| compound | space group | functional | calculated band gap [eV] |
|---|---|---|---|
| zirconium aluminum silicide (ZrAl<sub>2</sub>Si) | I-4m2, tetragonal | r2SCAN meta-GGA | 0.00 |